{"compound": "a-Si0.8P0.2O2.1 gate dielectric on 4H-SiC", "method": "r2SCAN meta-GGA", "remark": "a learned potential made the glass", "density of the insulating layer [g/cm3]": 2.182, "ε_∞ of the gate dielectric": 2.102}
{"compound": "ReW deposited on a-Al2O3", "method": "r2SCAN meta-GGA", "remark": "a learned potential made the glass; this method failed a lab check: effective work function on HfO₂", "Φ_m,eff [eV]": 4.032}
{"compound": "tetragonal ZrO2 (101) on a rhombohedral GeSb2Te4 (0001) substrate", "method": "r²SCAN+rVV10 with HSE06 band edges", "valence band offset ΔE_v (positive if lower in GeSb2Te4) [eV]": -3.39}
{"compound": "NiSi2(001)/Si(001) interface with La substituted for Ni", "system": "1.69 x 10^14 cm^-2", "method": "r2SCAN meta-GGA", "remark": "another sort of site lies lower; a lone dopant may differ; an idealized interface; this method failed its lab check", "energy at an interstitial site in the interface with respect to the main interfacial site [eV]": -0.74, "substitutional site energy on the Ni site at the interface, relative to the main interface site [eV]": 0.00, "substitutional impurity energy on the nickel site in the bulk region of NiSi2, referenced to the principal interface site [eV]": 3.32, "substitutional impurity energy on the silicon site in the bulk region of NiSi2, referenced to the principal interface site [eV]": 2.74}
{"compound": "D03 Fe3Si (111) deposited on cubic BaSe (100)", "method": "r²SCAN+rVV10 with HSE06 band edges", "remark": "this method failed a lab check: a barrier's change between two metals on one substrate", "Schottky barrier height for electrons [eV]": 0.28, "Schottky barrier height for holes [eV]": 2.39}
{"compound": "Ga0.6875Al0.3125N/In0.0625Al0.4375Ga0.5N heterostructure, (10−10) orientation, at the in-plane lattice constant of GaN", "method": "HSE06 + spin-orbit coupling", "remark": "this method failed a lab check: barrier for holes", "valence band offset ΔE_v (positive if lower in In0.0625Al0.4375Ga0.5N) [eV]": 0.065}
{"compound": "orthorhombic Ag2SO4 (001) on a hexagonal WSe2 (0001) substrate", "method": "r²SCAN+rVV10 with HSE06 band edges", "valence band offset ΔE_v (positive if lower in WSe2) [eV]": -1.38, "conduction band offset ΔE_c (positive if lower in WSe2) [eV]": 0.37}
{"compound": "ZrS2 on ZrSeS", "method": "HSE06 with r²SCAN's spin-orbit shift", "computed band gap of ZrSeS [eV]": 1.376, "computed band gap of ZrS2 [eV]": 1.981}
{"compound": "I-42d SiO2(001) on Fd-3m Ge(111)", "method": "r²SCAN+rVV10 with HSE06 band edges", "valence band offset ΔE_v (positive if lower in Ge) [eV]": -4.14, "conduction band offset ΔE_c (positive if lower in Ge) [eV]": 3.02}
{"compound": "Pd(111) on Mg-ended KMgF3(001) (cubic perovskite structure)", "method": "r²SCAN+rVV10 with HSE06 band edges", "Schottky barrier height for electrons [eV]": 5.24}
{"compound": "GaP0.875As0.125/GaP heterostructure, (110) orientation, at the in-plane lattice constant of GaP", "method": "HSE06 + spin-orbit coupling", "conduction band offset ΔE_c (positive if lower in GaP0.875As0.125) [eV]": 0.013, "valence band offset ΔE_v (positive if lower in GaP) [eV]": 0.119, "computed band gap of GaP0.875As0.125 [eV]": 2.086, "computed band gap of GaP [eV]": 2.218}
{"compound": "Sb (0001) on top of rutile-structured SiO2 (110)", "method": "r²SCAN+rVV10", "metal–substrate distance [Å]": 2.71}
{"compound": "hexagonal Ru (0001) deposited on tetragonal SrO2 (001)", "method": "r²SCAN+rVV10 with HSE06 band edges", "remark": "this method failed a lab check: a barrier's change between two metals on one substrate", "Schottky barrier height for electrons [eV]": 3.89, "Schottky barrier height for holes [eV]": 0.82}
{"compound": "Zr (0001) on top of Ta2Si (101)", "method": "r²SCAN+rVV10", "metal–substrate distance [Å]": 2.03}
{"compound": "I-42d CuInSe2(110) on P-4m2 InGaAs2(112) [zincblende (110)], fit 2", "method": "r²SCAN+rVV10", "work of separation W_sep [J m⁻²]": 1.25, "min. cross-interface atomic distance [Å]": 2.35, "interface dipole [eV]": 0.17}
{"compound": "Cr (110) on top of ThO2 (110)", "method": "r²SCAN+rVV10", "metal–substrate distance [Å]": 1.91}
{"compound": "ZrSe2 monolayer supported on Pt (110)", "method": "r²SCAN+rVV10 with HSE06 band edges", "remark": "the sheet didn't stay whole; this method failed a lab check: a barrier's change between two contacts, against spectra", "Schottky barrier height for electrons [eV]": 0.583, "Schottky barrier height for holes [eV]": 0.459}
{"compound": "BaSnO3/Y0.5Bi0.5Al0.25Lu0.75O3 on Y0.5Bi0.5Al0.25Lu0.75O3(001)", "method": "a dielectric-dependent hybrid + spin-orbit coupling", "valence band offset ΔE_v (positive if lower in Y0.5Bi0.5Al0.25Lu0.75O3) [eV]": -1.755, "computed band gap of BaSnO3 [eV]": 3.617, "computed band gap of Y0.5Bi0.5Al0.25Lu0.75O3 [eV]": 4.040}
{"compound": "W(110) on CdF2(110) (fluorite structure)", "method": "r²SCAN+rVV10 with HSE06 band edges", "Schottky barrier height for electrons [eV]": -0.10}
{"compound": "a-Al0.6Si0.4O1.24N0.31 gate dielectric on GaN", "method": "r2SCAN meta-GGA", "remark": "a learned potential made the glass", "density of the insulating layer [g/cm3]": 2.579, "ε_∞ of the gate dielectric": 2.628}
{"compound": "tetragonal AlGaAs2 (100) [zincblende (110)] on a tetragonal Bi2O2Se (103) substrate", "method": "r²SCAN+rVV10 with HSE06 band edges", "valence band offset ΔE_v (positive if lower in Bi2O2Se) [eV]": 0.72}
{"compound": "cubic AlAs (111)A grown on rhombohedral Bi2Se3 (0001)", "method": "r²SCAN+rVV10", "ideal work of separation [J m⁻²]": 0.75, "smallest cross-interface atomic separation [Å]": 2.38, "interface dipole [eV]": -0.47}
{"compound": "cubic GaSb (110) grown on tetragonal AgInSe2 (110)", "method": "r²SCAN+rVV10", "work of separation W_sep [J m⁻²]": 1.11, "min. cross-interface atomic distance [Å]": 2.44, "interface dipole [eV]": -0.31}
{"compound": "rhombohedral Al2O3 (0001) grown on bcc Ta (111)", "method": "r²SCAN+rVV10", "remark": "this method missed its lab check", "static ε_zz of the film (z along the normal)": 11.3}
{"compound": "crystalline Hf3AlN4 deposited on a-Al2O3, with 7 interfacial O atoms per nm²", "method": "r²SCAN with HSE06 band edges", "remark": "a learned potential made the glass; doubtful", "Schottky barrier height for holes [eV]": 4.279}
{"compound": "a-GeO2 gate dielectric on MoSe2 monolayer", "method": "r²SCAN with hybrid band edges", "remark": "a learned potential made the glass; this method failed its lab check", "conduction-edge offset (GeO2 relative to MoSe2) [eV]": 0.182, "valence-edge offset (hole barrier) [eV]": 4.664}
{"compound": "a-Ga2Ge2O7 gate dielectric on WSe2 monolayer", "method": "dielectric-dependent PBE0", "remark": "a learned potential made the glass; this method failed its lab check", "computed E_g,ins [eV]": 5.701}
{"compound": "a-SiO2/largely crystalline HfO2 with a layer of (Li,Sn)O_x, Li:Sn = 50:50, at 3.6×10¹⁴ cations/cm²", "method": "r2SCAN meta-GGA", "remark": "a learned potential made the glass; this method failed its lab check", "threshold voltage shift ΔV_th [V]": -0.306, "thickness added by the inserted layer [Å]": 0.932, "energy per cation relative to the crystalline oxide [eV]": 0.050}
{"compound": "Pm-3m MgAu(110) on C2/m NbAs2(20-1)", "method": "r²SCAN+rVV10", "ideal work of separation [J m⁻²]": 1.81, "smallest cross-interface atomic separation [Å]": 2.57, "ΔΦ (MgAu relative to NbAs2) [eV]": -0.94}
{"compound": "P-4m2 InGaSb2(112) [zincblende (110)] on Fm-3m ZrO2(110)", "method": "r²SCAN+rVV10", "ideal work of separation [J m⁻²]": 0.82, "smallest cross-interface atomic separation [Å]": 2.05, "interface dipole [eV]": 1.35}
{"compound": "Zn (0001) on top of rutile-structured SiO2 (100)", "method": "r²SCAN+rVV10", "remark": "this method failed a lab check: a work of adhesion's change between two substrates", "ideal work of separation [J m⁻²]": 0.30, "interfacial work of adhesion (bounded above by 2γ of the metal) [J m⁻²]": 0.30, "contact angle [degrees]": 119}
{"compound": "C2/c SrSiO3(10-1) on P-3m1 CaMg2N2(10-11)", "method": "r²SCAN+rVV10 with HSE06 band edges", "valence band offset ΔE_v (positive if lower in CaMg2N2) [eV]": -4.14, "conduction band offset ΔE_c (positive if lower in CaMg2N2) [eV]": -0.99}